HSE06 (partly with r2SCAN force constants) + T-matrix and Boltzmann transport run on 3C-SiC (F-43m), point defect Co(C), spin-1/2 defect with net charge +2, off-site Co in a vacancy-interstitial-type geometry, free-carrier scattering omitted (remark: the same calculation in r2SCAN missed its lab check on dopants that give free carriers; the defect's scattering is probably a little low; leaves out scattering by the defect's spin or reorientation; may not be converged in the phonon mesh; from a small supercell, whose images affect the defect strongly; rough, as a distortion around the defect is nearly unstable) finished: threshold defect concentration (lowering the lattice thermal conductivity at 300 K by 10%) = 1.5e+18 cm⁻³, threshold defect concentration (lowering the lattice thermal conductivity at 300 K by 50%) = 2.3e+19 cm⁻³